Simulation summary

Task: estimate the HSE06 result for the (11-20) surface plane of rhombohedral perovskite CeBaO3 (film thickness 9.4 Å).
Answer: electron affinity χ 1.90 eV